formula  symmetry  case  theory  remark  result
CsGeSbI6  P-31c, no. 163  -  HSE06  -  energy relative to the ordered P312 structure -0.020 meV atom⁻¹
C20H17N3O3  P1, no. 1  at 1 GPa  PBEsol+D3(BJ)  -  calculated electronic band gap 2.6 eV
V15Co  Cmmm, no. 65  -  PBEsol  -  length of lattice vector a 5.874 Å; length of lattice vector b 8.350 Å; lattice constant c 8.274 Å; ρ_calc 6.736 g/cm^3; average nearest-neighbour interatomic distance 2.526 Å
PtCu6In  P-6m2, no. 187  at 5 GPa  BEEF-vdW  -  calculated electronic band gap 0.0 eV
SiN2  Pa-3  +1.2% biaxial strain in the (001) plane  GFN1-xTB (tight binding)  -  cell volume per atom 8 Å³ per atom
Ba2Ni4Sn3Bi  P-4m2  -  PBEsol  -  density of electronic states g(E) within roughly 0.2 eV on either side of the Fermi level 0.691 states/eV per atom
VCu2  Cmcm  -  PBEsol  -  formation energy from the elements 0.2 eV/atom
yttrium oxytelluride  I4/mmm, no. 139  on the lattice of U2O2Te  HISS  -  calculated Eg (direct) 3.479 eV
CoAgCu2  P2/m, no. 10  -  MACE-MPA-0 (machine-learned potential)  without LO-TO splitting  highest-frequency Γ mode without LO–TO splitting 236 cm^-1
V2SnO6  P-31m, no. 162  spins ferromagnetic  LAK  -  net spin moment 0.2 Bohr magnetons per atom
CZGS  Aem2, no. 39  -  HSE06  -  formation energy from the elements -0.6 eV/atom
Hg2Zn3S3Te2  R3m, no. 160  -  MACE-MPA-0 (machine-learned potential)  without LO-TO splitting  highest-frequency Γ mode without LO–TO splitting 272 cm^-1
MgMn3SeSTe2  Cm, no. 8  on the lattice of MgCd3SeSTe2  r2SCAN  -  net spin moment 1.9 Bohr magnetons per atom
Ni8N  Fm-3m, no. 225  spins alternating (001) planes  PBEsol  -  net spin moment 0.3 Bohr magnetons per atom
Zr4In2AlGa  Cmmm, no. 65  -1% biaxial strain in the (001) plane  r2SCAN-L  doubtful: the average over energy may be far from the value at the Fermi level itself, and can even change the other way  density of electronic states g(E) within roughly 0.4 eV on either side of the Fermi level 0.648 states/eV per atom
In4AlPAs4  Cm, no. 8  -  HSE06  -  calculated Eg (direct) 0.959 eV